[HSE06-D3(BJ)//r²SCAN+rVV10] otherwise passivated Si(001)-(2×1):H surface, reaction Ga(CH3)2* + H* → GaCH3* + CH4(g) (elimination from an adsorbed fragment; the group's CH3 leaves with the other site's H) at neighbouring atoms of two dimers in one row (Ge-Ga(CH3)2 and Ge-H), periodic cell with a 2.36 nm² cross section (remark: its k-points omit Γ, so the gap may be too wide): energy of the slab's lowest unoccupied state relative to the vacuum level after reaction and removal of any gas-phase product = -3.06 eV
[HSE06] Sr-Nb co-doped m-HfO2 (P21/c), 3.12 cat% Sr and 6.25 cat% Nb, zero stress, one Hf29Nb2SrO64 special quasirandom structure (SQS) (remark: not checked against measurements): mean optical dielectric constant = 4.34
[HSE06 ΔSCF on r²SCAN geometries] cubic Y2O3 (Ia-3), Ge on Y's site next to Ge on Y's site, charge 0, on the Y site with 6 O at 2.25 to 2.33 Å and the Y site with 6 O at 2.28 Å, atom: Ge with 3 O at 1.91 to 2.04 Å, part of the defect (remark: such values missed their lab check): Ge 2p core-level shift with respect to Ge_Y in the +1 charge state = -1.79 eV
[r2SCAN] wurtzite ZnO alloyed with Na and Al at 8.33% and 8.33% of the cation sites, respectively, zero stress, one Zn40Na4Al4O48 SQS supercell, coherent switching path through the planar layered-hexagonal structure (remark: not checked against measurements): ferroelectric switching barrier = 78.8 meV per formula unit, ΔE between final and initial polarization states, E_final − E_initial, with dopants kept on their original sites = 3.0 meV per formula unit, c-axis spontaneous polarization, half the polarization change on switching = 83.7 μC/cm2
[harmonic transition-state theory on r²SCAN+rVV10//rev-vdW-DF2] reaction Ni(iPr-amd)* → Ni(CH3CH(CH3)NC(CH3)NC(CH3)CH3)* + H* on Al-terminated Ni2Al3(10-11), iPr-amd: N,N'-diisopropylacetamidinate (remark: the same calculation in rev-vdW-DF2 missed its lab check on barriers; the barrier may be too low, as DFT didn't follow the whole path): log10(kf/s⁻¹) at 200 °C = -4.1, log10(kf/s⁻¹) at 300 °C = -1.2, log10(kf/s⁻¹) at 400 °C = 0.8, log10 of the reverse reaction rate per site in s⁻¹ at unit coverages and 300 °C = -4.1
[rev-vdW-DF2] bare CoSi2(111), ending in a Si-Co-Si trilayer, ordered monolayer of the thiol C4H10S (R-SH → RS* + ½ H2, R = butyl), molecules packed at 5.47 per nm², 2 to a cell (remark: not checked against measurements): energy change per molecule on reaction of the gas with the uncoated surface (negative if energy is released) = -1.18 eV, grafting energy per unit area from the vapour onto the ungrafted surface (negative = favourable) = -6.4 eV/nm², work function of the surface without the monolayer = 5.31 eV
[rev-vdW-DF2//r²SCAN+rVV10] NiF2(110), reaction Ni(PMe3)2* + 2 F* → Ni vacancy + NiF2(PMe3)2(g) at a top Ni atom (originally bonded to 5 F), 1.20 nm² cell (remark: not checked against measurements; its electronic state is in doubt): E_des(etch product) = 3.63 eV
[r2SCAN] C (Fd-3m, #227), Co_C at a Lomer edge dislocation, Burgers vector 1/2⟨110⟩, line along ⟨110⟩, glide plane (001), core structure: 5/7 ring, one defect per 10.1 Å of line (remark: this method missed its lab check in Si; the crystal between the cell's cores is strongly sheared): binding energy to the dislocation (positive = attractive) at a Fermi level 0.05 eV above the VBM = 3.45 eV, binding energy to the dislocation (positive = attractive) at a Fermi level 3.5 eV above the VBM = 5.79 eV
[HSE06-D3(BJ)//r²SCAN+rVV10 with a ωB97M-V cluster correction] (101)-oriented alpha-cristobalite SiO2 with a silanol number of 4.9 OH/nm2 (all single silanols), reaction O-H* + Ti(OEt)4 → O-Ti(OEt)3* + EtOH (first ligand exchange), periodic cell with a 1.63 nm² cross section (remark: r2SCAN+rVV10 missed its lab check on barriers): energy barrier relative to the adsorbed reactants = 0.28 eV, ETS relative to the separated reactants = -1.22 eV, activation barrier for the reverse reaction, starting from the adsorbed products = 0.58 eV, overall kinetic barrier (largest E_later − E_earlier over all pairs of states, counting desorption) = 0.72 eV
[r²SCAN+rVV10] isolated Zr atom on defective free-standing ML 1T-TiS2 (one V_S, upper S sublayer) (remark: not checked against measurements; the atom pulls one of the sheet's from its place; assumes that the spin changes freely; a lower state that displaces an atom of the sheet isn't counted): penetration barrier through the sheet from the most stable site = 1.30 eV
[HSE06 on r²SCAN geometries] Si2N2O, recoiling N atom, sinoite structure, axes c < b < a, bonded to 3 Si, 200-atom cell at 0 K, kicked along [-0.36 -1 0.1], 69° from pointing at a bonded neighbour, on a line that passes 0.2 Å from the O atom 4.1 Å ahead, one trajectory after a recoil of 17.2 eV (remark: not checked against measurements): highest potential energy of any trajectory frame, referenced to the ideal crystal = 16.10 eV
[PBEsol] AlAs (F-43m), in shear on (111) along [-1-12], other stresses relaxed: shear stress based on instantaneous area at a shear strain γ of 1.4% = 0.46 GPa, shear stress based on instantaneous area at a shear strain γ of 3.5% = 1.18 GPa, shear stress based on instantaneous area at a shear strain γ of 7% = 2.49 GPa, shear stress based on instantaneous area at a shear strain γ of 10.5% = 3.88 GPa, shear stress based on instantaneous area at a shear strain γ of 14% = 5.34 GPa, shear stress based on instantaneous area at a shear strain γ of 17.5% = 6.79 GPa
[LAK on r²SCAN geometries] 4H-SiC:N (P63mc, 0.781% of Si sites, [N] = 3.8×10²⁰ cm⁻³), neutral impurity under periodic boundary conditions, cubic-like (k) site surrounded by 4 C, site-symmetry group m (Cs), cell held at the undoped r2SCAN lattice, without spin-orbit coupling (remark: not checked against measurements; another form is close in energy, and other methods may prefer it): theoretical mean energy of the majority-spin N p level in the gap above the valence band edge = 1.06 eV, theoretical minimum energy of the majority-spin N p impurity band in the band gap, measured from the valence-band edge = 0.94 eV, theoretical E_top(N p, majority spin, in gap) − E_VBM = 1.12 eV, occupation of the in-gap majority-spin N p state = 100 %, percentage of the majority-spin N p in-gap level residing on the N atom = 35 %
[HSE06] Ga1 P1, zirconium incorporated on the gallium sublattice (ZrGa), charge -1, spin 1, about Td symmetry, nucleus: Zr with 4 P at 2.51 to 2.52 Å, part of the defect and with the most spin (remark: hardly checked against measurements for such a metal; the orbital term is left out, and may be large; the isotropic part lacks core polarization): anisotropic component (A∥ − A_iso)/2 of the ⁹¹Zr hyperfine tensor = 0.00 MHz
[HISS] monoclinic HfO2, nitrogen incorporated on the oxygen sublattice paired with tantalum incorporated on the hafnium sublattice (NO–TaHf), 4-coordinate O site, mean O–Hf bond length 2.20 Å, spin-only moments 1 μB (charge -1) and 2 μB (charge -2) (remark: the pair isn't bound at some charges; the host also self-traps holes; such values missed their lab check): PL band width W(0 K) for hole capture by the -2 state = 0.56 eV
[r2SCAN] GaAs (F-43m) with Y replacing 3.12% of the Ga atoms (6.9×10²⁰ cm⁻³), ordered doping, neutral -43m-symmetry centers, lattice parameters constrained to those of the undoped r2SCAN crystal (remark: not checked against measurements): average Y nearest-neighbor distance = 2.706 angstrom, Y displacement from the substitutional site = 0.00 angstrom, mean undoped-host bond length at the substitution site = 2.454 angstrom
[r²SCAN+rVV10 on r²SCAN geometries] Bi (R-3m, #166), cleavage along the (11-20) plane, A7-type, stepped (non-planar) cut, in-plane cell 7.85 Å × 8.69 Å with an angle of 108° (remark: not checked against measurements; may depend on the slab's thickness): ideal work of separation to form two relaxed surfaces in the most favorable configuration found with r2SCAN = 1.144 J m⁻²
[DD-PBE0 on HSE06 geometries] Al1 N1, lithium incorporated on the aluminum sublattice paired with zinc incorporated on the aluminum sublattice (LiAl–ZnAl), charge 0, spin 3/2, about Cs symmetry, nucleus: Al with 4 N at 1.87 to 1.89 Å, 1.89 Å from the atom with the most spin, mean of 2 alike, the higher in isotropic coupling's size of 2 such: ²⁷Al nuclear quadrupole coupling constant (NQCC) = 3.60 MHz, net unpaired spin inside the atomic Voronoi polyhedron = -0.002 electrons
[HSE06] bixbyite In2O3 (Ia-3), Mo on In's site next to N on O's site, charge +1, spin 1/2, on the In site with 6 O at a mean 2.19 Å, about C1 symmetry, nucleus: O with 1 Mo at 2.00 Å and 3 In at 2.27 Å, 2.0 Å from the atom with the most spin: ¹⁷O isotropic hyperfine coupling constant = -2.63 MHz, ¹⁷O dipolar hyperfine coupling T (A∥ = a_iso + 2T) = -6.09 MHz, quadrupolar coupling constant χ of oxygen-17 = 2.08 MHz, asymmetry of the EFG tensor = 0.51, net unpaired spin inside the atomic Voronoi polyhedron = 0.047 electrons, integrated p spin density inside the atomic PAW sphere = 0.020 electrons
[PBEsol] Hf diffusion along the coincidence interface of Rh(111) with Al-terminated α-Al2O3(0001), matched at 3:1 surface cells, rotated by 30°, Al2O3 strained by -2.2% and -2.2% (remark: the same calculation in r2SCAN missed its lab check; an idealized interface; the cell's two interfaces act on each other across the thin layer): Hf_Rh–V_Rh pair migration barrier along [-101] = 2.02 eV, Hf_Rh–V_Rh pair migration barrier along [1-21] = 2.02 eV
[CCSD(T)//ωB97X-D3(BJ)] gas-phase dissociative ionization e⁻ + SiH(NMe2)3 → SiH(NMe2)2 + NMe2⁺ (rearranged) + 2 e⁻ (remark: not checked against measurements): thermochemical reaction threshold ΔE(0 K) = 9.93 eV
[PBEsol on HSE06 geometries] Ga1 N1, iron incorporated on the gallium sublattice paired with lithium incorporated on the gallium sublattice (FeGa–LiGa), charge 0, spin 5/2, about C1 symmetry, nucleus: N with 1 Fe at 1.85 Å, 2 Ga at 1.95 to 1.96 Å and 1 Li at 2.15 Å, 1.85 Å from the atom with the most spin (remark: the ground state is unsure; may be spin-contaminated; not a gapped ground state in this method): isotropic part of the nitrogen-14 hyperfine tensor = 3.73 MHz, dipolar hyperfine coupling T of ¹⁴N (A∥ = A_iso + 2T) = -1.97 MHz, CQ(¹⁴N) = 1.56 MHz, net unpaired spin inside the atomic Voronoi polyhedron = 0.101 electrons
[r²SCAN molecular dynamics] (110) surface of molybdenum, initially bare, with 1.2 nitrogen atoms added per square nanometer, recoil ejection of N from the surface, momentum imparted along the outward normal to the topmost atom, N, held to the surface by 4 N-Mo bonds, 0.84 nm² surface cell at 0 K (remark: this method missed its lab check on differences between elements' cohesive energies; from the kinematics of one elastic head-on hit from behind, so not a sputtering threshold): incident He ion energy Ei at which T_max reaches the recoil threshold = 9.80 eV, incident Ne ion energy Ei at which T_max reaches the recoil threshold = 7.00 eV, incident Ar ion energy Ei at which T_max reaches the recoil threshold = 8.81 eV, incident Kr ion energy Ei at which T_max reaches the recoil threshold = 13.8 eV, incident Xe ion energy Ei at which T_max reaches the recoil threshold = 19.4 eV, threshold electron energy for knock-on ejection = 41.6 keV
[binary-encounter-Bethe (BEB) theory on G0W0 levels//ωB97X-D3(BJ)] gaseous La(SiH3)3, name: tris(silyl)lanthanum (remark: not checked against measurements): electron-impact TICS at 10 eV = 1.32 Å², electron-impact TICS at 12 eV = 3.17 Å², electron-impact TICS at 15 eV = 7.32 Å², electron-impact TICS at 20 eV = 12.9 Å², electron-impact TICS at 30 eV = 19.1 Å², electron-impact TICS at 50 eV = 22.3 Å²